{"formula": "glassy In–Ga–Sn–O (17.8 at.% In, 14.3 at.% Ga, 6.6 at.% Sn and 61.3 at.% O)", "xc": "r2SCAN with HSE06's shift", "remark": "a learned potential made the glass", "n at 633 nm": 2.045}
{"formula": "glassy In–Sn–Zn–Ga–O (18.3 at.% In, 9.5 at.% Sn, 7.9 at.% Zn, 4 at.% Ga and 60.3 at.% O)", "xc": "r2SCAN with HSE06's shift", "remark": "a learned potential made the glass", "n at 633 nm": 2.080}